Simulation summary

With r²SCAN+rVV10, we obtain for antifluorite Mg2Ge an atomisation energy per atom of 2.91 eV atom⁻¹.